DFT results

Q: What does transition-state theory on optB88-vdW//r2SCAN+rVV10 give for the reaction Ru(PhEt)(Et-chd) → Ru(PhEt)* + Et-chd* (Ru(PhEt)(Et-chd) = (1-ethyl-1,4-cyclohexadiene)(ethylbenzene)ruthenium) on bare Ru(0001) surface (1.01 nm² cell, gas at 10 Pa) (remark: r2SCAN+rVV10 missed its lab check on sticking probabilities; a higher saddle may lie on the way; crowded by its periodic images; the adsorbed molecule has a nearly broken bond)?
A: The activation energy for reaction out of the adsorbed state from the Arrhenius equation at 250 °C is 1.06 eV and the log10(k/s⁻¹) from the adsorbed state at 250 °C is 4.3.

Q: What does transition-state theory on r2SCAN+rVV10 give for the reaction Hf(OtBu)4 → C16H35HfO4* + H* (by C-H scission; Hf(OtBu)4 = tetrakis(tert-butoxo)hafnium) on bare W(110) surface (1.48 nm² cell, gas at 10 Pa) (remark: this method missed its lab check on sticking probabilities)?
A: The activation energy for reaction out of the adsorbed state from the Arrhenius equation at 250 °C is 0.36 eV, the base-10 logarithm of the Arrhenius A factor for reaction from the adsorbed precursor state in s⁻¹ at 250 °C is 13.2, the log10(k/s⁻¹) from the adsorbed state at 250 °C is 9.8, the decadic logarithm of the reverse reaction rate constant, k in s⁻¹, at 250 °C is 2.5 and the log10 of the reaction probability at 250 °C is 0.0.

Task: estimate the transition-state theory on r2SCAN+rVV10 result for the reaction [C2H3O2]* + Ru(cymene)(chd) → [C2H3O2]Ru(cymene)* + chd (Ru(cymene)(chd) = (1,3-cyclohexadiene)(p-cymene)ruthenium) at a full inhibitor layer of acetic acid (bound by AcOH + OH* → C2H3O2* + H2O; 3.4 per nm²) on a-SiO2 with a surface OH coverage of 4.1 per nm² (1.45 nm² cell, gas at 10 Pa) (remark: not checked against measurements; from a constrained structure, not a true saddle; one patch of a glass that a learned potential made; the products lie above the transition state; the slab has a lower form; with estimated vibrations).
Answer: activation energy for reaction out of the adsorbed state from the Arrhenius equation at 250 °C 3.03 eV, base-10 logarithm of the Arrhenius A factor for reaction from the adsorbed precursor state in s⁻¹ at 250 °C 12.2, log10(k/s⁻¹) from the adsorbed state at 250 °C -16.9 and log10 of the reaction probability at 250 °C -31.2

Task: estimate the transition-state theory on optB88-vdW//r2SCAN+rVV10 result for the reaction O-H* + Hf(NMe2)4 → O-Hf(NMe2)3* + HNMe2 (Hf(NMe2)4 = tetrakis(dimethylamido)hafnium) at a full inhibitor layer of (dimethylamino)trimethylsilane (bound by SiMe3(NMe2) + H* → SiC3H9* + C2H7N; 2.5 per nm²) on a-HfO2 with a surface OH coverage of 6.7 per nm² (1.19 nm² cell, gas at 10 Pa) (remark: not checked against measurements; one patch of a glass that a learned potential made; the top may be a constrained point on the way into the layer; with estimated vibrations).
Answer: activation energy for reaction out of the adsorbed state from the Arrhenius equation at 250 °C 1.53 eV, log10(k/s⁻¹) from the adsorbed state at 250 °C -4.9 and log10 of the reaction probability at 250 °C -13.4

Q: What does transition-state theory on r2SCAN+rVV10 give for the reaction [C7H5O2]* + Ru(tmm)(CO)3 → [C7H5O2]Ru(tmm)(CO)2* + CO (Ru(tmm)(CO)3 = tricarbonyl(trimethylenemethane)ruthenium) at a full inhibitor layer of benzoic acid (bound by PhCOOH + NH2* → C7H5O2* + NH3; 4.3 per nm²), less one molecule per cell, on a-Si3N4 with an areal density of 4.3 per nm² for NH2 and 4.3 per nm² for NH (1.16 nm² cell, gas at 10 Pa) (remark: not checked against measurements; its edge-sharing tetrahedra may be unusually reactive; one patch of a glass that a learned potential made; the slab has a lower form; with estimated vibrations)?
A: The activation energy for reaction out of the adsorbed state from the Arrhenius equation at 250 °C is 1.90 eV, the base-10 logarithm of the Arrhenius A factor for reaction from the adsorbed precursor state in s⁻¹ at 250 °C is 13.5, the log10(k/s⁻¹) from the adsorbed state at 250 °C is -4.8, the decadic logarithm of the reverse reaction rate constant, k in s⁻¹, at 250 °C is 11.2 and the log10 of the reaction probability at 250 °C is -17.9.

Task: estimate the transition-state theory on optB88-vdW//r2SCAN+rVV10 result for the reaction Si(nPr)(OMe)3 → C6H15O3Si* + H* (by C-H scission; Si(nPr)(OMe)3 = trimethoxy(propyl)silane) on bare Cu(111) (1.48 nm² cell, gas at 10 Pa) (remark: r2SCAN+rVV10 missed its lab check on sticking probabilities; with estimated vibrations).
Answer: activation energy for reaction out of the adsorbed state from the Arrhenius equation at 250 °C 1.41 eV, log10(k/s⁻¹) from the adsorbed state at 250 °C -1.4, decadic logarithm of the reverse reaction rate constant, k in s⁻¹, at 250 °C 6.9 and log10 of the reaction probability at 250 °C -10.3

Q: What does transition-state theory on r2SCAN+rVV10 give for the reaction [C2H3O2]* + Ru(tmm)(CO)3 → [C2H3O2]Ru(tmm)(CO)2* + CO (Ru(tmm)(CO)3 = tricarbonyl(trimethylenemethane)ruthenium) at a full inhibitor layer of acetic acid (bound by AcOH → C2H3O2* + ½ H2; 6.8 per nm²) on bare Co(0001) surface (1.47 nm² cell, gas at 10 Pa) (remark: not checked against measurements; from a constrained structure, not a true saddle; with estimated vibrations)?
A: The activation energy for reaction out of the adsorbed state from the Arrhenius equation at 250 °C is 1.84 eV, the base-10 logarithm of the Arrhenius A factor for reaction from the adsorbed precursor state in s⁻¹ at 250 °C is 12.5, the log10(k/s⁻¹) from the adsorbed state at 250 °C is -5.3, the decadic logarithm of the reverse reaction rate constant, k in s⁻¹, at 250 °C is 6.4 and the log10 of the reaction probability at 250 °C is -20.7.

Task: estimate the transition-state theory on rev-vdW-DF2//r2SCAN+rVV10 result for the reaction O-H* + Ru(tmm)(CO)3 → O-Ru(CO)3(tmm·H)* (Ru(tmm)(CO)3 = tricarbonyl(trimethylenemethane)ruthenium) at a full inhibitor layer of (dimethylamino)trimethylsilane (bound by SiMe3(NMe2) + H* → SiC3H9* + C2H7N; 2.7 per nm²), less one molecule per cell, on a-Al2O3 with a surface OH coverage of 7.2 per nm² (1.11 nm² cell, gas at 10 Pa) (remark: not checked against measurements; one patch of a glass that a learned potential made; the slab has a lower form; with estimated vibrations).
Answer: activation energy for reaction out of the adsorbed state from the Arrhenius equation at 250 °C 1.27 eV, log10(k/s⁻¹) from the adsorbed state at 250 °C 0.1, decadic logarithm of the reverse reaction rate constant, k in s⁻¹, at 250 °C 3.6 and log10 of the forward turnover frequency in s⁻¹ at 250 °C, neglecting the reverse reaction -8.6

Task: estimate the transition-state theory on rev-vdW-DF2//r2SCAN+rVV10 result for the reaction MoF6 → MoF6* (between the inhibitors) at a full inhibitor layer of butanethiol (bound by BuSH → C4H9S* + ½ H2; 5.6 per nm²), less one molecule per cell, on bare TiN(100) (1.78 nm² cell, gas at 10 Pa) (remark: not checked against measurements; from a constrained structure, not a true saddle; the adsorbed precursor is ionized, so this holds only at about one per cell; the inhibitors move aside, over an unknown barrier; the reference layer relaxed to a lower form; the top may be a constrained point on the way into the layer; with estimated vibrations).
Answer: activation energy for reaction out of the adsorbed state from the Arrhenius equation at 400 °C 0.24 eV and log10(k/s⁻¹) from the adsorbed state at 400 °C 10.4

Task: estimate the transition-state theory on rev-vdW-DF2//r2SCAN+rVV10 result for the reaction OH* + Hacac → acac* + H2O (Hacac = acetylacetone (enol)) on a-TiO2 with a surface OH coverage of 4.1 per nm² (1.46 nm² cell, gas at 10 Pa) (remark: this method missed its lab check on sticking probabilities; one patch of a glass that a learned potential made; with estimated vibrations).
Answer: activation energy for reaction out of the adsorbed state from the Arrhenius equation at 250 °C 0.05 eV, log10(k/s⁻¹) from the adsorbed state at 250 °C 12.4, decadic logarithm of the reverse reaction rate constant, k in s⁻¹, at 250 °C 12.1 and log10 of the reaction probability at 250 °C -2.8

Q: What does transition-state theory on r2SCAN+rVV10 give for the reaction Mo(NtBu)2(NMe2)2 → Mo(NtBu)(NMe2)2* + NtBu* (Mo(NtBu)2(NMe2)2 = bis(tert-butylimido)bis(dimethylamido)molybdenum) at a full inhibitor layer of acetic acid (bound by AcOH → C2H3O* + O* + ½ H2; 3.9 per nm²) on bare Mo(110) (1.54 nm² cell, gas at 10 Pa) (remark: not checked against measurements; an unconfirmed saddle; the inhibitors move aside, over an unknown barrier; with estimated vibrations)?
A: The activation energy for reaction out of the adsorbed state from the Arrhenius equation at 250 °C is 1.36 eV, the base-10 logarithm of the Arrhenius A factor for reaction from the adsorbed precursor state in s⁻¹ at 250 °C is 9.5, the log10(k/s⁻¹) from the adsorbed state at 250 °C is -3.6, the decadic logarithm of the reverse reaction rate constant, k in s⁻¹, at 250 °C is -0.6 and the log10 of the forward turnover frequency in s⁻¹ at 250 °C, neglecting the reverse reaction is -10.5.

Task: estimate the transition-state theory on HSE06-D3(BJ)//r2SCAN+rVV10 result for the reaction C4H12NOSi* + H2 → C4H13NOSi + H* at a full inhibitor layer of bis(dimethylamino)dimethylsilane (bound by SiMe2(NMe2)2 + H* → SiC4H12N* + C2H7N; 2.3 per nm²) on hydroxylated m-ZrO2(-111) slab carrying 4.5 bridging OH per nm² (1.33 nm² cell, gas at 10 Pa) (remark: r2SCAN+rVV10 missed its lab check on layers' densities and losses; a higher saddle may lie on the way; with estimated vibrations).
Answer: activation energy for reaction out of the adsorbed state from the Arrhenius equation at 250 °C 1.72 eV, log10(k/s⁻¹) from the adsorbed state at 250 °C -5.0, decadic logarithm of the reverse reaction rate constant, k in s⁻¹, at 250 °C 12.5 and log10 of the reaction probability at 250 °C -23.0